{"formula": "BaZrO3(100)/tetragonal GeO2(100) interface, coincidence cell 2", "xc": "r2SCAN+rVV10", "work of separation [J/m^2]": 0.622, "shortest interatomic distance across the interface [Å]": 2.48, "potential step due to the interface dipole [eV]": -0.354}
{"formula": "NaHF2(01-12)/hexagonal CdSe(11-20) heterointerface", "xc": "r2SCAN+rVV10 with HSE06 band edges", "Ev(film) - Ev(substrate) [eV]": -4.42, "Ec(film) - Ec(substrate) [eV]": 3.53}
{"formula": "Ta2GaC(0001)/Hf2N2S(0001) interface", "xc": "r2SCAN+rVV10", "shortest interatomic distance across the interface [Å]": 2.10, "potential step due to the interface dipole [eV]": 0.978}
{"formula": "bcc W(111) contact to Sb2S3(100)", "xc": "r2SCAN+rVV10 with HSE06 band edges", "remark": "this method failed a lab check: a barrier's change between two metals on one substrate", "n-type SBH [eV]": 0.769, "p-type SBH [eV]": 1.02}